Simulation summary

DFT (PBEsol) run on Ta2Au (Fmmm) finished: D(E) averaged from about 0.4 eV below to about 0.4 eV above E_F = 0.644 states/eV per atom
r2SCAN+rVV10 run on CrB-type ScSi finished: D(E) averaged from about 0.4 eV below to about 0.4 eV above E_F = 0.486 states/eV per atom
r2SCAN+SOC run on Sc3Pd2Ni (P4/mmm), Co substituting for Pd, 1 in 8 finished: D(E) averaged from about 0.4 eV below to about 0.4 eV above E_F = 0.642 states/eV per atom
r2SCAN meta-GGA run on intermetallic CaMg8Pd4 (C2/m, no. 12) finished: D(E) averaged from about 0.4 eV below to about 0.4 eV above E_F = 0.394 states/eV per atom
mBEEF run on intermetallic AgCu8 (I4/mmm, no. 139), substitutional Mg impurity at the Ag site, 1/5 substitution finished: D(E) averaged from about 0.4 eV below to about 0.4 eV above E_F = 0.280 states/eV per atom
GFN1-xTB (tight binding) run on tin zirconium molybdenum sulfide (SnZr2MoS8) (C2/m, no. 12), neutral interstitial Zr, 24-site supercell finished: D(E) averaged from about 0.4 eV below to about 0.4 eV above E_F = 0.823 states/eV per atom
optB88-vdW run on intermetallic MgLaSn (P4/nmm, no. 129) finished: D(E) averaged from about 0.4 eV below to about 0.4 eV above E_F = 0.749 states/eV per atom
DFT (PBEsol) run on intermetallic Ni6CuAl5 (Immm, no. 71), substitutional Fe impurity at the Ni site (next to 6 Al, 2 Cu and 6 Ni), 8.33% Fe substitution finished: D(E) averaged from about 0.4 eV below to about 0.4 eV above E_F = 0.552 states/eV per atom, spin polarisation of the electronic states near the Fermi level = -2.67 %, net spin magnetisation per cell = 1.047 μ_B, largest on-site spin moment = 0.824 μ_B